Computed values

1. Zn2PbMgSe2S2 [No. 8], lattice parameters set to MgHgZn2Se2S2 values: GGA-PBEsol mean distance to the nearest neighbour 2.432 Å, mean distance from the Pb site to its 4 nearest neighbours 2.772 Å
2. Ag2CuIn4 [C2/m], at 3 GPa: r²SCAN density of states within about 0.2 eV of the Fermi level 0.341 states/eV per atom
3. PtRe3S4Te4 [No. 160]: GGA-PBEsol volume 22.7 Å³ per atom
4. Ni3YSi2 [No. 191]: BEEF-vdW volume 14.1 Å³ per atom
5. Au3Co3Fe [No. 8], -1.5% [100] uniaxial strain: r²SCAN volume 14.1 Å³ per atom
6. HgSrBa2O4 [No. 10]: SCAN+rVV10 (remark: doubtful) hole mass (harmonic mean over directions) 0.957 m_e
7. Ni2YP2 [No. 129]: rMS-RPBEl density of states within about 0.2 eV of the Fermi level 0.328 states/eV per atom
8. Ge2SeTe [No. 8]: r²SCAN formation energy -0.10 eV per atom
9. Sn4Au4Sr3Ba [No. 12]: TPSS density of states within about 0.4 eV of the Fermi level 0.578 states/eV per atom
10. PdNiPt8La2 [No. 191], under biaxial strain of +2% in the (10-10) plane: HSE calculated band gap 0.00 eV
11. Hf2FeSi [Cmcm]: TM magnetic moment 0.13 μB per atom
12. FePt2Ni [P4/mmm], +1.5% biaxial strain in the (001) plane: LDA (VWN) magnetic moment 1.16 μB per atom